Computed values

Sc₂TaIr₅B₂ (space group #127)
functional: r²SCAN
electrons per atom (filled shells, B 2p): 2.6
band centre from the Fermi level (filled shells, B 2p): -5.35 eV

NaBa₃PdO₆ (space group #167)
functional: r²SCAN
field gradient Vzz (Na): -1.65 ×10²¹ V/m²
field gradient's asymmetry (Na): 0.00
quadrupole coupling size (Na): 4.14 MHz
highest NQR line (Na): 2.07 MHz
field gradient Vzz (Ba): -11.9 ×10²¹ V/m²
field gradient's asymmetry (Ba): 0.74

Li₂Mn₂As₂H (space group #139)
functional: r²SCAN
electrons per atom (filled shells, H 1s): 1.4
band centre from the Fermi level (filled shells, H 1s): -6.74 eV

KAg₂YCl₆ (space group #146)
functional: r2SCAN+rVV10
energy above hull: 45 meV/atom
cohesive energy: 3.74 eV/atom
density: 3.47 g/cm³

CoTi(PO₄)₂ (space group #1)
functional: r2SCAN+U
electrons per atom (filled shells, Co 3d): 7.1
band centre from the valence band top (filled shells, Co 3d): -3.37 eV
electrons per atom (filled shells, Ti 3d): 1.9
band centre from the valence band top (filled shells, Ti 3d): -5.51 eV
electrons per atom (filled shells, P 3p): 1.0
band centre from the valence band top (filled shells, P 3p): -6.66 eV

KTl₂YCl₆ (space group #14)
functional: r2SCAN+rVV10 shifted to the HSE06 gap
refractive index at long wavelengths: 1.83
electronic permittivity: 3.36
refractive index at 589 nm: 1.88
birefringence at long wavelengths: 0.019
birefringence at 589 nm: 0.021
Abbe number: 28

TlBS₃ (space group #14)
functional: r2SCAN shifted to the HSE06 gap
refractive index at long wavelengths: 2.43
electronic permittivity: 5.89
refractive index at 589 nm: 2.57
birefringence at long wavelengths: 0.179
birefringence at 589 nm: 0.191
Abbe number: 11

Ti₃CoZn₂ (space group #123)
functional: r²SCAN
mean interband ε2 from 800 to 2500 nm: 29